DFT results

Q: What does DFT-r2SCAN give for HfNbAg in P4/nmm?
A: The R(450 nm) is 56 %, the R(550 nm) is 57 %, the R(633 nm) is 53 % and the R(650 nm) is 53 %.

Q: What does DFT-HSE06 give for LaGa3SnS7 in P21/c?
A: The calculated band gap is 3.04 eV.